Computed values

r2SCAN predicts that the Σ5 (210)[001] symmetric tilt coincidence-site-lattice boundary in CsCl-type NiAl with Cl occupying the Al site (solute on the Al site 2.1 Å away from the interface plane, boundary area of 0.73 nm² per solute atom) (remark: not checked against measurements) has a segregation energy from substitutional solution in the NiAl bulk (negative when the solute is bound) of -0.79 eV.